compound & space group & functional & remark & result \\
\hline
In2Au3Pd3 & Pmmm, No. 47 & PBEsol & without LO-TO splitting & maximum zone-center phonon frequency (no LO-TO splitting) 180 1/cm \\
PbHgSe2 & P3m1 & SCAN & doubtful: it includes the strain energy of another functional's geometry & formation enthalpy -0.34 eV/atom \\